{"formula": "Si–N bond cleavage in the silicon nitride cluster model Si(NH2)F2-NHSiH3 by HF with H3PO4 in aqueous solution", "case": "3 further explicit waters, etchant at 1 mol/L, its parts already together, associative path", "xc": "r2SCAN-D4/SMD//B3LYP-D4", "remark": "this method missed its lab check; no saddle was found, so a constrained structure stands in for it; in ωB97M-V/SMD it lies below a neighboring minimum, so is no barrier from that side", "relative Gibbs energy of TS4 (Si-O bond breaking, 25 °C, separated reactants set to zero) [kJ/mol]": -31.5}
{"formula": "aqueous cleavage of the Si-O bond of SiF-O at a corner of the cube Si8O12, whose other corners bear H (a cluster model of SiO2) by HF2⁻", "case": "3 further explicit waters, etchant at 1 mol/L, associative path", "xc": "ωB97M-V/SMD//B3LYP-D4", "remark": "this method missed its lab check", "relative Gibbs energy of TS4 (Si-O bond breaking, 25 °C, separated reactants set to zero) [kJ/mol]": 19.9, "ΔG of the product complex vs. separated reactants (25 °C) [kJ/mol]": -4.3}
{"formula": "the aqueous cleavage of the Si-O bond of SiF3-OSn(OH)3 (a cluster model of a silicate of Sn) by H3PO4", "case": "3 further explicit waters, etchant at 1 mol/L, associative path", "xc": "PBE0-D3(BJ)/SMD//B3LYP-D4", "remark": "this method missed its lab check; in ωB97M-V/SMD it lies below a neighboring minimum, so is no barrier from that side; includes the metal's uptake of water; the metal may hold too few waters; forms with a further bridge, which can be much lower, were left out", "ΔG(isolated reactants → H-transfer TS4) at 25 °C [kJ/mol]": -28.4}
{"formula": "the aqueous cleavage of the Ge-O bond of Ge(OH)-OGeOH (a cluster model of GeO) by F⁻", "case": "3 further explicit waters, etchant at 1 mol/L, associative path", "xc": "LC-ωPBE-D3(BJ)/SMD//B3LYP-D4", "remark": "this method missed its lab check", "Gibbs energy of the fourth transition state relative to the separated reactants (Ge-F forms and Ge-O breaks, 25 °C) [kJ/mol]": 43.9, "ΔG of the product complex vs. separated reactants (25 °C) [kJ/mol]": -20.9}
{"formula": "Nb–O bond cleavage in NbO(OH)2-ONbO(OH)2 (a cluster model of Nb2O5) by H2O2 in aqueous solution with the reagent's O–O bond left intact", "case": "3 further explicit waters, etchant at 1 mol/L, a path on which the metal first binds the new group", "xc": "ωB97M-V/C-PCM//B3LYP-D4", "remark": "this method missed its lab check; no saddle was found, so a constrained structure stands in for it; includes the metal's uptake of water; the metal may hold too few waters; forms with a further bridge, which can be much lower, were left out", "relative Gibbs energy of TS4 (Nb-O bond breaking, 25 °C, separated reactants set to zero) [kJ/mol]": -35.2}
{"formula": "scission by aqueous HF2⁻ of the Ge–N bond in a GeF3-NH2 cluster modeling the oxidized surface of germanium nitride", "case": "3 further explicit waters, etchant at 1 mol/L, associative path", "xc": "r2SCAN-D4/SMD//B3LYP-D4", "remark": "this method missed its lab check", "relative Gibbs energy of transition state 4 with respect to the separated reactants, Ge-F bond forming and H transfer, at 25 °C [kJ/mol]": -47.6, "Gibbs free energy change from the separated reactants to the fourth intermediate (an adduct) at 25 °C [kJ/mol]": -112.3, "ΔG of TS5 (Ge–N cleavage) vs. separated reactants at 25 °C [kJ/mol]": -42.3, "ΔG of the product complex vs. separated reactants (25 °C) [kJ/mol]": -133.2}
{"formula": "the aqueous cleavage of the Zn-O bond of Zn(OH)(H2O)2-OZn(OH)(H2O)2 (a cluster model of an oxide of In, Ga, Zn or Sn, such as IGZO or ITO) by two HF", "case": "3 further explicit waters, etchant at 1 mol/L, its parts already together, a path on which the metal first binds the new group", "xc": "LC-ωPBE-D3(BJ)/SMD//B3LYP-D4", "remark": "this method missed its lab check; in ωB97M-V/SMD it lies below a neighboring minimum, so is no barrier from that side; includes the metal's uptake of water; the metal may hold too few waters; forms with a further bridge, which can be much lower, were left out", "relative Gibbs energy of TS4 (Zn-O bond breaking, 25 °C, separated reactants set to zero) [kJ/mol]": -28.6}